| formula | system | theory | remark | impurity segregation energy at the most favourable site with respect to a substitutional lattice site in bulk RuAl (negative = exothermic) [eV] |
|---|---|---|---|---|
| Ni_Al substitutional defect at the Σ7 (321)[-111] symmetric tilt GB in RuAl (CsCl type) | solute coverage of one atom per 1.00 nm² | DFT (PBEsol) | not checked against measurements | -0.32 |